DFT results

Ga4PAsSb2 (Amm2) by PBEsol (remark: without LO-TO splitting) => top zone-centre optical mode 314 cm⁻¹
cubic perovskite TiLaO3 by r2SCAN => formation energy -3.53 eV atom⁻¹
K2TlPO4 (Imm2), -1.5% biaxial strain in the (001) plane by HSE06 => calculated energy band gap 5.01 eV
MnPt3Ni4 (P4/mmm), +1% biaxial strain in the (001) plane by LDA (remark: not the ground state; doubtful) => cell volume per atom 12.1 Å³ per atom
sulphur (C222_1) by r2SCAN+D3(BJ) (remark: doubtful: it relaxed to a cell whose proportions differ from the given one's by over 8%) => calculated energy band gap 1.84 eV [measured: S (Fddd): band gap 2.65 eV (298 K)]
cesium terbium fluoride Cs3TbF6 (Fm-3m) by HSE06 => effective mass of electrons 0.47 m0
BaPbHfNbO6 (P4_2/mmc) by PBEsol => cell volume per atom 13.7 Å³ per atom
Pt2Cu3Au3 (Pm), Pm order with 33% unlike pairs by PBEsol => reflectance (589 nm) 67.55 %, real part of the complex refractive index at 589 nm 1.774, k at 589 nm 3.764, k at 193 nm 1.621
GeSn3S7Se (R3m), on the lattice of HfSn3S7Se by PBEsol => hole effective mass (harmonic mean over directions) 0.819 m0
NbMo2Pt2Al4 intermetallic (C222), at 4 GPa by PBEsol => density of electronic states g(E) within roughly 0.2 eV on either side of the Fermi level 0.791 states/eV per atom
Y2SiCrO8 (I-4) by LDA+U => calculated smallest valence-to-conduction band gap at the same k-point 1.195 eV
lanthanum copper zirconium sulfide La3CuZrS7 (P6_3) by PBEsol => effective mass of electrons 0.76 m0
caesium diuranate (C2/m), +2.25% biaxial strain in the (001) plane, other dimensions held by r2SCAN (remark: without LO-TO splitting) => top zone-centre optical mode 781 cm⁻¹
InSeO3Cl (P2_1/m) by SevenNet-0 (machine-learned potential) => isotropic shear modulus μ (Hill approximation) 15.64 GPa, Young's modulus (Voigt–Reuss–Hill average) 42.19 GPa, polycrystalline Poisson's ratio ν (Hill average) 0.349, polycrystalline longitudinal elastic wave velocity vl 4.053 km s⁻¹, transverse elastic wave velocity in the polycrystal 1.953 km s⁻¹, elastic-constant Debye temperature TD 246.2 K
D022 tantalum trialuminide by LAK => density of electronic states g(E) within roughly 0.2 eV on either side of the Fermi level 0.154 states/eV per atom, mean carrier speed at the Fermi energy 3.522 10⁵ m/s
Ir5Co7 intermetallic (P3m1) by mBEEF (remark: not the ground state) => magnetic moment 1.22 μ_B/atom